formula  symmetry  method  volume [Å³ per atom]
ZrFe$_4$Au  F$\bar{4}$3m, No. 216  DFT-PBEsol  13